{"formula": "B20 manganese silicide", "case": "uniaxial strain ∥ [111]: +1.6%, transverse dimensions constant", "xc": "DFT (LDA)", "near-Fermi-level density of states (DOS, window half-width ≈ 0.2 eV) [states/eV per atom]": 0.673, "near-EF spin polarization [%]": -41.33, "maximum spin magnetic moment on a single atom [μ_B]": 1.124, "experiment": "unstrained MnSi (cubic B20, P213): ordered moment = 0.4 μB (for Mn, helimagnetic ordered state)"}
{"formula": "SnZnTe2", "sg": "No. 99", "xc": "MS2", "near-Fermi-level density of states (DOS, window half-width ≈ 0.2 eV) [states/eV per atom]": 0.386, "mean magnitude of the group velocity on the Fermi surface [10⁵ m/s]": 6.165}